First-principles data

Task: estimate the RPA, on RPBE's structures result for the (001) surface of BaPdGe2 (Pmmn).
Answer: adsorption energy of CO in the random phase approximation -0.25 eV

Q: What does DFT (r2SCAN) give for As1 La1 Mn1 O5 (P-1)?
A: The V/N is 15.1 Å³/atom.

Task: estimate the Slack's formula on r²SCAN+rVV10's elastic constants result for Ge2 O6 Ti1 (C2/c).
Answer: lattice thermal conductivity at room temperature from the Slack model 6.1 W/m·K

Task: estimate the r²SCAN+rVV10 result for Bi1 Sb3 Te6 (Pmc2_1).
Answer: bulk modulus K 24 GPa
As measured, Bi0.5Sb1.5Te3 (alloy, R-3m) has a bulk modulus of 43.7 GPa (initial sample before powdering, 4 mass% excess Te, ultrasonic).